Computed values

formula	symmetry	case	theory	remark	result
Br-loss channel forming AlBr2(C2H4)⁻ in DEA to gaseous AlBr3(C2H4)	-	-	CCSD(T)//ωB97X-D3(BJ)	not checked against measurements	thermochemical threshold at 0 K 1.42 eV
NiAl	Pm-3m	In on the Ni site	r2SCAN	-	relaxation volume V_rel calculated with a supercell of 216 lattice sites 14.1 Å³; shortest defect–Al distance 2.66 angstrom; Bader charge on the In point-defect atom -0.99 e
OH-terminated amorphous Al2O3 (7.2 OH nm⁻²)	-	reaction O-[C3H7Cl2Si]* + MoO2Cl2 → O-MoOCl2(O[C3H7Cl2Si])* at a full inhibitor layer of trichloro(propyl)silane (bound by Si(nPr)Cl3 + H* → SiC3H7Cl2* + HCl; 2.7 per nm²), less one molecule per cell,, 1.11 nm² periodic slab model	optB88-vdW//r²SCAN+rVV10	not checked against measurements; one patch of a glass that a learned potential made; the slab has a lower form	adsorbed-product state energy with respect to the isolated reactants -0.95 eV
gas-phase reaction [GaFCl2]2 → 2 GaFCl2	-	-	a collision-limit estimate on ωB97M(2)//PBE0-D3(BJ)	not checked against measurements	upper limit of log10 k∞ (k∞ in s⁻¹) at 200 °C 2.1; upper limit of log10 k∞ (k∞ in s⁻¹) at 300 °C 5.1; upper limit of log10 k∞ (k∞ in s⁻¹) at 400 °C 7.3
the gas-phase ligand exchange RhCl(CO)2 + Zn(C2H5)2 → Rh(C2H5)(CO)2 + Zn(C2H5)Cl	-	-	PW6B95-D3(BJ) on a saddle from the learned potential OrbMol-v2	not checked against measurements; DFT didn't confirm this saddle	saddle-point electronic energy relative to the reactant asymptote on the singlet PES (step 2 of 2) -166.3 kJ/mol
one Al atom on free-standing monolayer h-BN with a four-atom hole (one B and its three neighbours)	-	-	RPBE on r²SCAN+rVV10 geometries	the same calculation in r2SCAN+rVV10 missed its lab check	binding energy at the most stable site, relative to the free atom (positive = bound) 0.92 eV; transition-state energy relative to the isolated atom, for passage through the sheet 1.13 eV; energy at the global minimum site vs. adatom on the pristine sheet -0.96 eV; ΔETS for passing through the sheet (ref. adatom on pristine sheet) 1.09 eV
dissociation of adsorbed AlH2(N(CH3)3) into adsorbed AlH2 and adsorbed N(CH3)3 on Cu(111)	-	-	harmonic transition-state theory on optB88-vdW//rev-vdW-DF2	the same calculation in rev-vdW-DF2 missed its lab check on barriers	decadic logarithm of the forward rate coefficient in s⁻¹ at 200 °C 5.8; decadic logarithm of the forward rate coefficient in s⁻¹ at 300 °C 7.2; decadic logarithm of the forward rate coefficient in s⁻¹ at 400 °C 8.1; 300 °C reverse rate constant per site at unit coverages, log10(k/s⁻¹) 10.2
pristine iridium (111) substrate	-	O atom (bonded to 3 Ir of the surface) of adsorbed atomic O, adsorbed at an areal density of 0.98/nm²	RPBE ΔSCF on r²SCAN+rVV10 geometries	not checked against measurements	ΔEB(O 1s) relative to O bound to 2 H in H2O(g), with the adsorbate-free work function φ added to the Fermi-referenced EB -4.23 eV
gas-phase reaction RuCp(SiH3)(CO)2 → Ru(SiH3)(CO)2 + Cp	-	-	PBE0-D3(BJ)	-	d_min(Ru-C) to the leaving ligand in the reactant 2.248 angstrom; max. Ru-C bond length, leaving ligand in reactant 2.275 angstrom; total Wiberg-Mayer bond order to the leaving ligand 1.11; Q_Bader(L), L = leaving ligand, reactant geometry -0.18 e; De to unrelaxed fragments 520 kJ/mol
rs-GaN with 33.3 cation% Sc	-	fully relaxed, single Ga32Sc16N48 SQS	PBEsol	the same calculation in HSE06 missed its lab check	theoretical energy gap (counting any defect levels) 1.8 eV
O substituting for one Al atom at a depth of 4.1 Å in Al/Co-terminated CoAl(110)	-	O shifts off the site during geometry optimization	rev-vdW-DF2	-	O height above the topmost atoms of the clean surface -3.22 angstrom; O displacement from the ideal lattice site 1.30 angstrom; O–Al nearest-neighbour distance 1.82 angstrom; O–Co nearest-neighbour distance 1.95 angstrom; Bader effective charge of O -1.22 e; maximum displacement of the host atoms 0.29 angstrom
the aqueous oxidation of the Ge-H bond of Ge(GeH3)3-H (a cluster model of germanium) by H2O2	-	3 further explicit waters, etchant at 1 mol/L, one-step oxidation	ωB97M-V/SMD//B3LYP-D4	this method missed its lab check; B3LYP-D4 and ωB97M-V disagree, so the saddle may be misplaced; probably too high, as this functional overestimates saddles with a long O-O bond; ωB97M-V's barriers for Ge and SiGe are far above those from measured etch rates	free energy of activation ΔG_act (25 °C, max. rise from reactants or any prior minimum) 152.2 kJ/mol; base-10 logarithm of the per-bond Eyring rate in s⁻¹ at 25 °C and an etchant concentration of 1 mol L⁻¹ -13.9; decimal logarithm of the second-order Eyring rate coefficient per bond in dm³ mol⁻¹ s⁻¹ at 25 °C and infinite dilution -13.9
fcc Rh Σ3(112)[1-10] symmetric tilt GB with Si solute	-	substituted for Rh, areal solute concentration 5.65 atoms/nm²	r²SCAN + Landauer transport	this method missed its lab check on pure metals' clean boundaries; the solute changed the boundary's structure; may not be converged	excess specific resistance relative to the clean boundary 0.213 fΩ m²; specific resistance (resistance × area) 0.580 fΩ m²; mean electron reflectivity 57.3 %; conductance per area from the Landauer formula 0.9881 ×10¹⁵ S/m²
gas-phase oxygen atom transfer reaction WO2Cl2 + CO → WOCl2 + CO2	-	-	ωB97M-V//ωB97X-D3(BJ)	this method missed its lab check on transition metals' reaction enthalpies; strong spin-orbit coupling is left out	molar reaction enthalpy ΔrH at T = 298 K 118.6 kJ/mol; Gibbs free energy of reaction at 100 °C and 1 bar 113.2 kJ/mol; Gibbs free energy of reaction at 200 °C and 1 bar 112.1 kJ/mol; Gibbs free energy of reaction at 300 °C and 1 bar 111.2 kJ/mol; Gibbs free energy of reaction at 400 °C and 1 bar 110.4 kJ/mol
clean (0001) surface of ruthenium	-	reaction Ru(tmm)(CO)3 → Ru(tmm)(CO)2* + CO* (Ru(tmm)(CO)3 = tricarbonyl(trimethylenemethane)ruthenium) at a full inhibitor layer of thiophene (bound by thiophene → C4H4S*; 2.5 per nm²), supercell area 1.57 nm², p_gas = 10 Pa	transition-state theory on optB88-vdW//r²SCAN+rVV10	not checked against measurements; an unconfirmed saddle; with estimated vibrations	Arrhenius parameter Ea for the rate constant from the adsorbed state at 250 °C 0.69 eV; log10(k/s⁻¹) from the adsorbed state at 250 °C 5.8; log10 of the rate constant of the reverse reaction in s⁻¹ at 250 °C -0.6; log10 of the forward turnover frequency in s⁻¹ at 250 °C, neglecting the reverse reaction 0.1
the gas-phase reaction SiH3OCH(CH3)2 → SiHOCH(CH3)2 + H2	-	-	transition-state theory on ωB97M-V//PBE0-D3(BJ) with Lindemann falloff	this method missed its lab check on main-group rates	log10 of the rate constant in s⁻¹ at 300 °C in 100 Pa of N2 -11.0